Simulation summary

With WC, we obtain for a neutral vacant tellurium site (Va_Te) in ZnAl2Se3Te (space group P1) (35-atom cell) a computed largest eigenvalue gap in the neighborhood of the Fermi level of 1.947 eV and a computed E_gap (HOMO-LUMO) of 1.947 eV.
Calculations on a freestanding sheet of GeO (germanium monoxide) with HSE06 yield a computed largest eigenvalue gap in the neighborhood of the Fermi level of 3.699 eV and a computed E_gap (HOMO-LUMO) of 3.699 eV.
Calculations on N substituting for S in Cs4SSe (space group R-3m) (1 in 4) with HSE06 yield a computed largest eigenvalue gap in the neighborhood of the Fermi level of 1.612 eV, a computed E_gap (HOMO-LUMO) of 1.612 eV, a total spin magnetic moment of the cell of 1 μB and a max. atomic spin moment ms of 0.968 μB.
With B1WC, we obtain for a neutral P vacancy in CaMgPO4F (space group C2/c) (48-atom cell) a computed largest eigenvalue gap in the neighborhood of the Fermi level of 2.809 eV, a computed E_gap (HOMO-LUMO) of 2.098 eV, a total spin magnetic moment of the cell of 1 μB and a max. atomic spin moment ms of 0.518 μB.
With HSE06, we obtain for a freestanding sheet of WMoS4 a computed largest eigenvalue gap in the neighborhood of the Fermi level of 2.254 eV and a computed E_gap (HOMO-LUMO) of 2.254 eV.
Calculations on a neutral vacant yttrium site (Va_Y) in YAgSn2Se4 (space group P2/m) (32-atom cell) with HSE06 yield a computed largest eigenvalue gap in the neighborhood of the Fermi level of 0.941 eV and a computed E_gap (HOMO-LUMO) of 0.000 eV.
Calculations on a bromine dopant on a chlorine site (Br_Cl) (site 5 of 5) in Li4CuCl5 (space group R3m) (6.67% Br) with HSE06 yield a computed largest eigenvalue gap in the neighborhood of the Fermi level of 3.671 eV and a computed E_gap (HOMO-LUMO) of 3.671 eV.
With HSE12s, we obtain for stannite Cu2HgGeS4 (space group I-42m) a computed largest eigenvalue gap in the neighborhood of the Fermi level of 1.310 eV and a computed E_gap (HOMO-LUMO) of 1.310 eV. Experiment gives Cu2HgGeS4 (high-temperature orthorhombic, Pmn21) a band gap of 1.6 eV.
With AM05, we obtain for a bismuth dopant on a zirconium site (Bi_Zr) in cubic magnesium hexafluorozirconate (1 in 4) a computed largest eigenvalue gap in the neighborhood of the Fermi level of 4.671 eV and a computed E_gap (HOMO-LUMO) of 0.280 eV.
Calculations on a silver dopant on a zinc site (Ag_Zn) (site 1 of 2) in monoclinic zinc diarsenide (1 in 16) with HSE06 yield a computed largest eigenvalue gap in the neighborhood of the Fermi level of 0.572 eV and a computed E_gap (HOMO-LUMO) of 0.000 eV. Experiment gives undoped ZnAs2 (P21/c) a band gap of 0.9 eV (298 K).
With DD-r2SCANH, we obtain for a neutral vacant fluorine site (Va_F) in Li2CrO2F (space group P-3m1) (24-atom cell) (remark: not the ground state) a computed largest eigenvalue gap in the neighborhood of the Fermi level of 3.158 eV, a computed E_gap (HOMO-LUMO) of 1.894 eV, a total spin magnetic moment of the cell of 13 μB and a max. atomic spin moment ms of 2.904 μB.
With HSE06, we obtain for the neutral hydrogen interstitial (H_i) in TlMnAlF6 (space group P312) (27-atom cell) (remark: doubtful) a computed largest eigenvalue gap in the neighborhood of the Fermi level of 3.278 eV.